Computed values

Task: estimate the CHGNet 0.3.0 (machine-learned potential) result for D019 Ni3In (+3% biaxial strain in the (0001) plane).
Answer: strain energy per atom 11.52 meV atom⁻¹ and average of the two in-plane principal stresses (tension taken as positive) 3.883 GPa

Q: What does MACE-MPA-0 (machine-learned potential) give for PtPd2Al (space group Fmmm) (+1% uniaxial strain along [100])?
A: The strain energy per atom is 0.336 meV atom⁻¹ and the uniaxial normal stress (compression negative) is 0.701 GPa.

Task: estimate the GGA-PBEsol result for SrSnO3 (space group Imma, #74) (+1.2% uniaxial strain along [010]).
Answer: strain energy per atom 1.155 meV atom⁻¹ and uniaxial normal stress (compression negative) 2.489 GPa

Task: estimate the r²SCAN result for MgAl10O16 (space group R3m, #160) (+1.6% uniaxial strain along [1-100]).
Answer: strain energy per atom 2.325 meV atom⁻¹ and uniaxial normal stress (compression negative) 5.262 GPa

Task: estimate the r²SCAN result for In2BiS4 (space group Imma) (+4.5% uniaxial strain along [010]).
Answer: strain energy per atom 3.829 meV atom⁻¹ and uniaxial normal stress (compression negative) 1.109 GPa

Task: estimate the r²SCAN result for zinc-blende InSb (space group F-43m) (+0.8% biaxial strain in the (110) plane).
Answer: strain energy per atom 1.116 meV atom⁻¹ and average of the two in-plane principal stresses (tension taken as positive) 0.657 GPa

Task: estimate the MACE-MPA-0 (machine-learned potential) result for Cu5Zn4In (space group P4/mmm, #123) (+1.6% uniaxial strain along [110]).
Answer: strain energy per atom 1.071 meV atom⁻¹ and uniaxial normal stress (compression negative) 1.550 GPa

Task: estimate the SevenNet-0 (machine-learned potential) result for ordered Mg0.4Hg0.6Te (space group I-4m2, #119) (+0.8% biaxial strain in the (001) plane).
Answer: strain energy per atom 0.455 meV atom⁻¹ and average of the two in-plane principal stresses (tension taken as positive) 0.249 GPa

Q: What does GGA-PBEsol give for Cs2PtF6 (space group P-3m1) (+0.75% shear strain between [1-100] and [11-20])?
A: The strain energy per atom is 0.251 meV atom⁻¹ and the shear stress σs is 0.119 GPa.

Q: What does SevenNet-0 (machine-learned potential) give for Lu2SSe2 (space group Immm, #71) (+2% uniaxial strain along [001], other dimensions held)?
A: The strain energy per atom is 1.625 meV atom⁻¹ and the uniaxial normal stress (compression negative) is 0.954 GPa.

Q: What does GGA-PBEsol give for Tl2NbO3F (space group I4mm) (-0.5% uniaxial strain along [100])?
A: The strain energy per atom is 0.232 meV atom⁻¹ and the uniaxial normal stress (compression negative) is -0.737 GPa.

Task: estimate the PET-OMAD-S (machine-learned potential) result for SrCaMg2Zn2Ge4 (space group C222) (-1% uniaxial strain along [001]).
Answer: strain energy per atom 0.379 meV atom⁻¹ and uniaxial normal stress (compression negative) -0.619 GPa

Task: estimate the MACE-MPA-0 (machine-learned potential) result for inverse spinel Mg2TiO4 (space group Imma) (-3% biaxial strain in the (010) plane).
Answer: strain energy per atom 19.40 meV atom⁻¹ and average of the two in-plane principal stresses (tension taken as positive) -9.536 GPa

Task: estimate the r²SCAN result for Zr2PdMn3Al2 (space group P3m1, #156) (-0.8% biaxial strain in the (10-10) plane) (remark: doubtful).
Answer: strain energy per atom 1.424 meV atom⁻¹ and average of the two in-plane principal stresses (tension taken as positive) -1.623 GPa

Q: What does r²SCAN give for Ca3ScNSb2 (space group Immm, #71) (+1% uniaxial strain along [010], other dimensions held)?
A: The strain energy per atom is 0.949 meV atom⁻¹ and the uniaxial normal stress (compression negative) is 1.329 GPa.

Q: What does CHGNet 0.3.0 (machine-learned potential) give for Ni3Au2Zn3 (space group P-4m2) (-1.5% uniaxial strain along [001])?
A: The strain energy per atom is 0.411 meV atom⁻¹ and the uniaxial normal stress (compression negative) is -0.635 GPa.

Task: estimate the GGA-PBEsol result for Ga4AlInN6 (space group R3, #146) (-1% biaxial strain in the (11-20) plane).
Answer: strain energy per atom 2.734 meV atom⁻¹ and average of the two in-plane principal stresses (tension taken as positive) -3.607 GPa

Task: estimate the GGA-PBEsol result for LiAgAl2Sn2Se8 (space group Imm2, #44) (+1% uniaxial strain along [001]).
Answer: strain energy per atom 0.242 meV atom⁻¹ and uniaxial normal stress (compression negative) 0.351 GPa

Q: What does MEAM (force field) give for hcp Ni (space group P6_3/mmc, #194) (-1% biaxial strain in the (10-10) plane)?
A: The strain energy per atom is 2.539 meV atom⁻¹ and the average of the two in-plane principal stresses (tension taken as positive) is -3.781 GPa.

Task: estimate the MACE-MPA-0 (machine-learned potential) result for Cu2CdSnTe4 (space group I-42m, #121) (+1.5% uniaxial strain along [100]).
Answer: strain energy per atom 0.579 meV atom⁻¹ and uniaxial normal stress (compression negative) 0.404 GPa

Task: estimate the GGA-PBEsol result for AuSbO2 (space group R-3m, #166) (-1% biaxial strain in the (0001) plane).
Answer: strain energy per atom 1.186 meV atom⁻¹ and average of the two in-plane principal stresses (tension taken as positive) -0.956 GPa

Q: What does rev-vdW-DF2 give for TaMoReSe6 (space group Cm) (+1.5% shear strain between [001] and [010])?
A: The strain energy per atom is 0.584 meV atom⁻¹ and the shear stress σs is 0.602 GPa.

Q: What does GGA-PBEsol give for Ag2GeS3 (space group Cmc2_1, #36) (+1.6% biaxial strain in the (100) plane)?
A: The strain energy per atom is 2.708 meV atom⁻¹ and the average of the two in-plane principal stresses (tension taken as positive) is 1.299 GPa.

Task: estimate the PET-OMAD-S (machine-learned potential) result for IrAl8 (space group I4/mmm, #139) (-1.5% biaxial strain in the (110) plane).
Answer: strain energy per atom 3.960 meV atom⁻¹ and average of the two in-plane principal stresses (tension taken as positive) -2.810 GPa

Q: What does HISS give for Cu3CS4 (space group I-42m) (-1% uniaxial strain along [001])?
A: The strain energy per atom is 0.321 meV atom⁻¹ and the uniaxial normal stress (compression negative) is -0.753 GPa.

Q: What does GGA-PBEsol give for PbO2 (space group Pnma) (-0.75% biaxial strain in the (010) plane)?
A: The strain energy per atom is 1.041 meV atom⁻¹ and the average of the two in-plane principal stresses (tension taken as positive) is -1.347 GPa.

Q: What does PET-OMat-S (machine-learned potential) give for zinc-blende MgSe (space group F-43m) (+3% biaxial strain in the (001) plane, other dimensions held)?
A: The strain energy per atom is 13.71 meV atom⁻¹ and the average of the two in-plane principal stresses (tension taken as positive) is 2.549 GPa.

Task: estimate the PET-OMat-S (machine-learned potential) result for tetragonal CsO2 (space group I4/mmm) (+1.2% biaxial strain in the (001) plane).
Answer: strain energy per atom 1.095 meV atom⁻¹ and average of the two in-plane principal stresses (tension taken as positive) 0.557 GPa

Task: estimate the GGA-PBEsol result for YScCu2O4 (space group P-3m1, #164) (-2.4% biaxial strain in the (0001) plane).
Answer: strain energy per atom 10.98 meV atom⁻¹ and average of the two in-plane principal stresses (tension taken as positive) -5.230 GPa

Task: estimate the r²SCAN+rVV10 result for Sc6SeTe8 (space group P3m1, #156) (+1% biaxial strain in the (0001) plane).
Answer: strain energy per atom 1.576 meV atom⁻¹ and average of the two in-plane principal stresses (tension taken as positive) 0.905 GPa

Task: estimate the GGA-PBEsol result for stannite Cu2CdSnSe4 (+4.5% shear strain between [100] and [001]).
Answer: strain energy per atom 4.453 meV atom⁻¹ and shear stress σs 1.329 GPa

Q: What does SevenNet-l3i5 (machine-learned potential) give for MoMnIrGe (space group F-43m, #216) (-2% uniaxial strain along [001])?
A: The strain energy per atom is 0.565 meV atom⁻¹ and the uniaxial normal stress (compression negative) is -0.730 GPa.